Calculated properties

[DFT (PBEsol)] VCoSi [F-43m], (110) surface, 11.5 Å film: work function = 4.22 eV